near-interface O vacancy in Al2O3/GaN(0001) (2.9 Å deep in a-Al2O3 on N-face GaN (000-1), interface 2, 3 Al neighbours) was studied in HSE06 (remark: one site in one model; shallow levels aren't counted; includes a wider rearrangement of the stack; a lower structure may be missing), where its stable charge state q at E_F = E_V (GaN) equals 2 e and its stable charge state at the CBM of GaN equals 0.00 e.
a single Co adatom on one layer of pseudomorphic Au on Ru(0001) was studied in transition-state theory on r2SCAN+rVV10 (remark: not checked against measurements; the added element's arrangement is assumed), where its hopping rate per path in the easiest direction at 25 °C equals 1e+11 s⁻¹.
Within PBEsol, vacancies created by randomly removing Al atoms in HfAl (Cmcm, No. 63) (defect-to-lattice-site ratio 6.2:100, corresponding to 12% of the aluminum positions) is found to have a volumetric mass density of 9.26 g/cc and a (V − V_perfect)/V_perfect at equal number of lattice sites (uncertainty ≥ 0.5 pp) of -1.9 %.
oxygen vacancy with incorporated nitrogen near the interface between amorphous Al2O3 and the amorphous InGa3Zn2O8 beneath it (0.4 Å from interface 2 on the amorphous Al2O3 side) was studied in r2SCAN (remark: one site in one model; includes a wider rearrangement of the stack; a lower structure may be missing; an unsure charge correction; not checked against measurements), where its ΔE_pass relative to N2 molecules, E_F at mid-gap of a-InGa3Zn2O8 (negative = exothermic) equals 1.19 eV and its energy change on passivation from NH3, evolving 3/2 H2, with the Fermi level at midgap of amorphous InGa3Zn2O8 (exothermic < 0) equals 2.18 eV.
CH adsorbed on the (110) facet of Al3Ti with Al as the terminating layer was studied in optB88-vdW//rev-vdW-DF2 (remark: the same calculation in rev-vdW-DF2 missed its lab check), where its E_form using CH4 gas and H2 gas as references equals 1.17 eV.
the gas-phase reaction ZnMe(NMe2) → ZnMe + NMe2 was studied in PBE0-D3(BJ) (remark: not checked against measurements), where its BDE at 298 K equals 273.2 kJ/mol and its reaction entropy ΔS_r (298 K, 1 bar) equals 162 J/(mol K).
Within LAK on r2SCAN geometries, an O atom (neighbours Ga at 1.95 Å (which has 4 O), In at 2.08 Å (6 O), In at 2.12 Å (5 O), Zn at 2.43 Å (4 O); 2.47 Å from the defect) at interstitial H (charge -1; as H on metal; nearest metals Zn at 1.7 Å, Ga at 1.7 Å, Zn at 2.9 Å, Zn at 3.0 Å and In at 3.3 Å) in amorphous InGaZnO_x (In/Ga/Zn molar ratio 1/1/2) (remark: such values missed their lab check; a learned potential made the glass; usually not the lowest form at this charge; includes a lasting rearrangement of the glass) is found to have a ¹⁷O NMR quadrupolar coupling parameter C_Q of 3.02 MHz and an EFG asymmetry parameter η of 0.52.
Within r2SCAN+rVV10, monoclinic P21/c HfO2 with 12.5% cation-site Tb doping and 3.12% of O sites vacant for charge compensation (σ = 0, single SQS configuration, Hf28Tb4O62) is found to have a crystallographic density of 9.805 g/cc and an effective phonon frequency of the polar modes of 333 cm^-1.
Within ωB97M-V/SMD//B3LYP-D4, OH⁻ attack on a Ge(OH)F2-OGe(OH)3 cluster representing GeO2 with Ge–O bond rupture in aqueous medium (extra explicit waters: 3, etchant: 1 M, mechanism: associative, path: alternative to the lowest found) (remark: this method missed its lab check) is found to have an activation free energy at 25 °C (largest rise from the reactants or any earlier minimum) of 59.4 kJ/mol.
the gas-phase protolysis IrH(CO)4 + N2H4 → Ir(NH2NH)(CO)4 + H2 was studied in PBE0-D3(BJ)//ωB97X-D3(BJ) (remark: the same calculation in ωB97M-V missed its lab check on transition metals' reaction enthalpies; a species has a lower, rearranged form), where its ΔH_r(T = 298 K) equals 106.6 kJ/mol.
Within r2SCAN with semicore states, an O atom (bonded to 3 Ga at 1.83 to 1.95 Å) in non-crystalline In-Ga oxide of metal composition In:Ga = 1:2 (no defects, quench #1) (remark: such values missed their lab check; a learned potential made the glass) is found to have a ¹⁷O NMR quadrupolar coupling parameter C_Q of 4.35 MHz.
the gas-phase reaction SbH2(tBu) → SbH2 + tBu was studied in a collision-limit estimate on ωB97M(2)//PBE0-D3(BJ) (remark: not checked against measurements), where its common logarithm of an upper bound on the high-pressure-limit rate constant in s⁻¹ at 200 °C equals -4.5, its common logarithm of an upper bound on the high-pressure-limit rate constant in s⁻¹ at 300 °C equals -0.4 and its common logarithm of an upper bound on the high-pressure-limit rate constant in s⁻¹ at 400 °C equals 2.4.